Calculated properties

Within HSE06, the Ge–Co complex (Ge_Si–Co_i) in diamond cubic silicon (charge +1, spin 1, about C2v symmetry, nucleus: Si with 3 Si at 2.35 to 2.39 Å, 1 Ge at 2.43 Å and 1 Co at 2.44 Å, 2.44 Å from the atom with the most spin, mean of 2 alike) (remark: the isotropic part lacks core polarization) is found to have a principal ²⁹Si hyperfine value (smallest in size) of -4.27 MHz, a principal ²⁹Si hyperfine value (middle in size) of -7.07 MHz and a principal ²⁹Si hyperfine value (largest in size) of -7.30 MHz.